DFT results

With DFT-HSE06, we obtain for Ba2HfOS3 (Immm) (remark: without LO-TO splitting) a top zone-centre optical mode of 360 cm^-1.